DFT results

(Ca, Si) co-doped layered hexagonal AlN with 16.7% Ca and 16.7% Si on the cation sites, layers held flat, on a wurtzite-phase (0001) template at +2% epitaxial strain, single quasirandom Al32Ca8Si8N48 supercell by DFT-PBEsol (remark: not checked against measurements) => film energy relative to the wurtzite-type film 319.3 meV per formula unit
layered hexagonal (held flat) AlN with Ca on 16.7% of the cation sites and Ti on 16.7% of the cation sites, clamped to the wurtzite phase's (0001) plane at -2% biaxial strain, one quasi-random Al32Ca8Ti8N48 cell by DFT (LDA) (remark: not checked against measurements) => film energy relative to the wurtzite-type film 431.6 meV per formula unit
(Mg, Hf) co-doped layered hexagonal AlN with 16.7% Mg and 16.7% Hf on the cation sites, layers held flat, on a wurtzite-phase (0001) template at +1% epitaxial strain, single quasirandom Al32Mg8Hf8N48 supercell by r2SCAN+rVV10 (remark: not checked against measurements) => film energy relative to the wurtzite-type film 191.1 meV per formula unit
planar-constrained hexagonal h-AlN doped with Zr on 6.25% of cation sites and charge-balanced by 2.08% cation vacancies, on a wurtzite-phase (0001) template at +2% epitaxial strain, single quasirandom Al44Zr3N48 supercell by DFT-PBEsol (remark: not checked against measurements) => film energy relative to the wurtzite-type film 167.2 meV per formula unit
(Ca, Si) co-doped layered hexagonal GaN with 16.7% Ca and 16.7% Si on the cation sites, layers held flat, on a wurtzite-phase (0001) template at +2% epitaxial strain, single quasirandom Ga32Ca8Si8N48 supercell by DFT (LDA) (remark: not checked against measurements) => film energy relative to the wurtzite-type film 406.3 meV per formula unit
(Zn, Zr) co-doped layered hexagonal AlN with 8.33% Zn and 8.33% Zr on the cation sites, layers held flat, on a wurtzite-phase (0001) template at 0% epitaxial strain, single quasirandom Al40Zn4Zr4N48 supercell by DFT-r2SCAN (remark: not checked against measurements) => film energy relative to the wurtzite-type film 361.3 meV per formula unit
planar-constrained hexagonal h-AlN doped with Si on 6.25% of cation sites and charge-balanced by 2.08% cation vacancies, on a wurtzite-phase (0001) template at +1% epitaxial strain, single quasirandom Al44Si3N48 supercell by DFT (LDA) (remark: not checked against measurements) => film energy relative to the wurtzite-type film 305.6 meV per formula unit
planar-constrained hexagonal h-ZnO with 8.33% of the cations replaced by Cd, on a wurtzite-phase (0001) template at -2% epitaxial strain, single quasirandom Zn44Cd4O48 supercell by DFT-r2SCAN (remark: not checked against measurements) => film energy relative to the wurtzite-type film 333.9 meV per formula unit
planar-constrained hexagonal h-Al0.75Sc0.25N doped with Si on 6.25% of cation sites and charge-balanced by 2.08% cation vacancies, on a wurtzite-phase (0001) template at -2% epitaxial strain, single quasirandom Al32Sc12Si3N48 supercell by DFT (LDA) (remark: not checked against measurements) => film energy relative to the wurtzite-type film 379.8 meV per formula unit
planar-constrained hexagonal h-Al0.75Sc0.25N doped with Hf on 6.25% of cation sites and charge-balanced by 2.08% cation vacancies, on a wurtzite-phase (0001) template at +1% epitaxial strain, single quasirandom Al32Sc12Hf3N48 supercell by DFT (LDA) (remark: not checked against measurements) => film energy relative to the wurtzite-type film 101.7 meV per formula unit
layered hexagonal (held flat) Al0.67Sc0.33N with Y on 16.7% of the cation sites, clamped to the wurtzite phase's (0001) plane at +2% biaxial strain, one quasi-random Al24Sc16Y8N48 cell by HSE06 on r2SCAN+rVV10 geometries (remark: not checked against measurements) => film energy relative to the wurtzite-type film 93.4 meV per formula unit
(Mg, Zr) co-doped layered hexagonal GaN with 16.7% Mg and 16.7% Zr on the cation sites, layers held flat, on a wurtzite-phase (0001) template at 0% epitaxial strain, single quasirandom Ga32Mg8Zr8N48 supercell by r2SCAN+rVV10 (remark: not checked against measurements) => film energy relative to the wurtzite-type film 333.8 meV per formula unit
held-flat layered hexagonal Al0.75Sc0.25N with 6.25% O substituting on the anion sublattice and 2.08% charge-compensating vacancies on the cation sublattice, on a wurtzite-phase (0001) template at +1% epitaxial strain, single quasirandom Al35Sc12N45O3 supercell by r2SCAN+rVV10 (remark: not checked against measurements) => film energy relative to the wurtzite-type film 219.7 meV per formula unit
held-flat layered hexagonal AlN with 6.25% O substituting on the anion sublattice and 2.08% charge-compensating vacancies on the cation sublattice, clamped to the wurtzite phase's (0001) plane at +2% biaxial strain, Al47N45O3 cell by r2SCAN+rVV10 (remark: not checked against measurements) => film energy relative to the wurtzite-type film 260.4 meV per formula unit
planar-constrained hexagonal h-ZnO with 8.33% of the cations replaced by Be, on a wurtzite-phase (0001) template at -3% epitaxial strain, single quasirandom Zn44Be4O48 supercell by DFT-r2SCAN (remark: not checked against measurements) => film energy relative to the wurtzite-type film 334.9 meV per formula unit
(Zn, Hf) co-doped layered hexagonal GaN with 8.33% Zn and 8.33% Hf on the cation sites, layers held flat, on a wurtzite-phase (0001) template at +2% epitaxial strain, single quasirandom Ga40Zn4Hf4N48 supercell by HSE06 on r2SCAN+rVV10 geometries (remark: not checked against measurements) => film energy relative to the wurtzite-type film 368.2 meV per formula unit